At the BEEF-vdW on rev-vdW-DF2 geometries level, an ordered monolayer of the alcohol C18H38O (R-OH → RO* + ½ H2, R = octadecyl) on Co(0001) (clean surface) (surface density 4.76 molecules per nm², 1 in each cell) (remark: not checked against measurements; uncertain by about 0.2 μB) shows a change in the ferromagnetic slab's spin magnetic moment on monolayer formation of 0.1 μB per molecule.
According to HSE06, a Zn–Ni defect pair (Zn_Si–Niᵢ) in diamond cubic Si (charge -1, spin 1/2, about Cs symmetry, nucleus: Ni with 5 Si at 2.30 to 2.34 Å and 1 Zn at 2.38 Å, part of the defect and with the most spin) (remark: transition-metal guests' couplings missed their lab check; much of the isotropic part may be the PAW potential's error; the orbital term is left out, and may be large) has an isotropic ⁶¹Ni hyperfine interaction of 53.9 MHz.
At the r2SCAN+rVV10 level, the reaction Te-O + H2O → Te-OH + H-O of one molecule with one Te-O bond in TeO₂ with an amorphous structure (for one representative 1.86 Å Te–O bond, attacked Te coordinated by 4 O, leaving O by 2 Te, Te–O–Te angle 156°) (remark: a learned potential made the glass; other bonds change too) shows a zero-point energy correction to the transition-state energy relative to the free gas and the empty glass of 0.08 eV.
According to PBEsol on r2SCAN geometries, vacancy-assisted Ir migration in Ta₂C (tantalum carbide) (space group #164) (on the Ta sublattice, in a pair with one Ta vacancy) (remark: not checked against measurements; activation energies built on it missed their lab check) has an Em in the (001) plane of 2.77 eV, an upper bound on the migration barrier for three-dimensional diffusion of 3.53 eV and a highest saddle-point energy for solute jumps, relative to the most stable solute–vacancy pair of 2.72 eV.